Formula	Symmetry	System	Functional	Result	experiment
KNbSe3	R3m	-	MACE-MPA-0+D3(BJ) (machine-learned potential)	lowest optical phonon frequency at Γ (imaginary shown as negative) 33.60 cm^-1	-
Ba2O6PbTi	P4/mmm	-	MACE-MPA-0 (machine-learned potential)	lowest optical phonon frequency at Γ (imaginary shown as negative) -303.0 cm^-1	-
vacancy-ordered double perovskite cesium tin(IV) chloride	-	-1% (001) biaxial strain	DFT-PBEsol	lowest optical phonon frequency at Γ (imaginary shown as negative) 50.99 cm^-1	-
pyrochlore lanthanum dititanate	Fd-3m	+2% (001) biaxial strain	MACE-MPA-0 (machine-learned potential)	lowest optical phonon frequency at Γ (imaginary shown as negative) -206.8 cm^-1	-
AlB2-type yttrium disilicide	-	-	PET-OMAD-S (machine-learned potential)	lowest optical phonon frequency at Γ (imaginary shown as negative) 174.0 cm^-1	-
BaHfO6PbSr	F-43m	-	MACE-MPA-0 (machine-learned potential)	lowest optical phonon frequency at Γ (imaginary shown as negative) -153.1 cm^-1	-
Ge3Si2Sn	P3m1	+0.5% uniaxial deformation along [0001]	DFT (LDA)	lowest optical phonon frequency at Γ (imaginary shown as negative) 49.72 cm^-1	-
wurtzite GaP	P63mc	+1.5% biaxial strain in the (0001) plane, other dimensions held	DFT (r2SCAN)	lowest optical phonon frequency at Γ (imaginary shown as negative) 82.82 cm^-1; mean electronic dielectric constant ε_∞ 9.325; zero-frequency electronic refractive index (directional average) 3.054	unstrained GaP (F-43m): electronic permittivity = 9.08, refractive index = 3.3 (at 1-2 THz)
germanium	I4/mmm	-	Tersoff (force field)	lowest optical phonon frequency at Γ (imaginary shown as negative) 155.3 cm^-1	-
Hf2O6V	P-3m1	-	DFT-PBEsol	lowest optical phonon frequency at Γ (imaginary shown as negative) -91.89 cm^-1	-
CrS2Se2W	P3m1	-3% biaxial strain in (0001), no Poisson relaxation	PBE+D3(BJ)	lowest optical phonon frequency at Γ (imaginary shown as negative) 36.44 cm^-1	-
bismuth phosphide	R3m	-	PET-OMAD-S (machine-learned potential)	lowest optical phonon frequency at Γ (imaginary shown as negative) 150.7 cm^-1	-